Simulation summary

Q: What does r²SCAN give for monoclinic CdAuSeCl in C2/m, #12?
A: The high-frequency dielectric constant is 6.17.

Q: What does r²SCAN give for triclinic Ba7B16O31 in P1, #1?
A: The high-frequency dielectric constant is 2.63, the lowest zone-center optical phonon frequency is 8 cm^-1 and the maximum phonon frequency ω_max at Γ (with NAC) is 1580 cm^-1.

Task: estimate the r²SCAN result for geikielite (MgTiO3).
Answer: high-frequency dielectric constant 4.38, lowest zone-center optical phonon frequency 227 cm^-1 and maximum phonon frequency ω_max at Γ (with NAC) 815 cm^-1

Task: estimate the HSE result for rhombohedral perovskite BiAlO3.
Answer: high-frequency dielectric constant 5.10, lowest zone-center optical phonon frequency 69 cm^-1 and maximum phonon frequency ω_max at Γ (with NAC) 755 cm^-1

Task: estimate the r²SCAN result for trigonal GeCl2 in P-3, #147.
Answer: high-frequency dielectric constant 4.16

Q: What does r²SCAN give for quartz-type BAsO4 in P3121?
A: The high-frequency dielectric constant is 3.07, the frequency of the lowest-lying optical mode is 87 cm^-1, the maximum phonon frequency ω_max at Γ (with NAC) is 1130 cm^-1 and the width of the range with a negative dielectric constant within the 770–1250 cm⁻¹ window is 201 cm^-1.

Q: What does r²SCAN give for β2-Na2ThF6?
A: The high-frequency dielectric constant is 2.29, the frequency of the lowest-lying optical mode is 52 cm^-1, the maximum phonon frequency ω_max at Γ (with NAC) is 475 cm^-1 and the vibrational frequency of sodium moving in phase with its own copies is 189 cm^-1.

Q: What does r²SCAN give for Cs2RbAu3P2 in R-3m?
A: The high-frequency dielectric constant is 6.44.

Q: What does r²SCAN give for trigonal CaZnAsH in P3m1, #156?
A: The high-frequency dielectric constant is 9.25, the lowest zone-center optical phonon frequency is 141 cm^-1, the maximum phonon frequency ω_max at Γ (with NAC) is 1397 cm^-1 and the average frequency ω_avg of the polar lattice vibrations is 168 cm^-1.

Task: estimate the r²SCAN result for tetragonal Pb3TiO6 in P4bm, #100.
Answer: high-frequency dielectric constant 5.78, lowest zone-center optical phonon frequency 33 cm^-1, maximum phonon frequency ω_max at Γ (with NAC) 846 cm^-1 and average frequency ω_avg of the polar lattice vibrations 69 cm^-1

Q: What does r²SCAN give for monoclinic K2Na3(CN2)2(N3) in C2/m, #12?
A: The high-frequency dielectric constant is 2.71, the frequency of the lowest-lying optical mode is 51 cm^-1, the maximum phonon frequency ω_max at Γ (with NAC) is 2200 cm^-1 and the vibrational frequency of sodium moving in phase with its own copies is 147 cm^-1.

Q: What does r²SCAN give for YNbO4 in I41/amd?
A: The high-frequency dielectric constant is 3.77, the lowest zone-center optical phonon frequency is 87 cm^-1 and the maximum phonon frequency ω_max at Γ (with NAC) is 907 cm^-1.